Computed values

[HSE06] ZnSnF6 (R-3): computed least direct gap = 6.35 eV, density = 4.25 g/cm³
[r2SCAN] AcCuSe2 (P21/c, monoclinic): computed band gap = 1.37 eV
[HSE06+D3] sulvanite-type Cu3TaTe4: energy of formation = -0.27 eV/atom
[VASP (PBEsol)] ZnTe grown at 1000 °C (anion share 1) with Ag at a doping level of 10^19.22 cm⁻³ (remark: in holes, at the solubility limit): log10 of the doping limit per cm³ = 20.52
[r²SCAN+rVV10] TlBiF6 (R-3, rhombohedral): energy of formation = -2.12 eV/atom
[r2SCAN] ScInSi (Cmcm, orthorhombic): density = 5.16 g/cm³, energy above competing phases = 99 meV/atom, cohesive energy = 4.18 eV/atom, states at Fermi level = 0.54 per eV per atom
[PBEsol] Ba4Al5 (P63/mmc, hexagonal): volume = 30.5 Å³/atom
[r2SCAN] Rb4Bi5Te10 (R-3m, rhombohedral) (remark: the magnetic order is undecided): net moment = 0.04 μB/atom
[PBEsol with the dimer method] Cd knocked out of GaN at −2.5% strain: barrier against return = 0.523 eV
[r2SCAN] MoN2 (P63/mmc, hexagonal): net moment = 0.00 μB/atom
[r2SCAN] Ba2Rh5B4 (C2/m, monoclinic), (20-1)-oriented surface: work function = 2.27 eV
[our DFT code (PBEsol)] Si: the Si(001) surface with 1 Cl, 1 P and 4 H added, structure f99172: energy from the start = -1.06 eV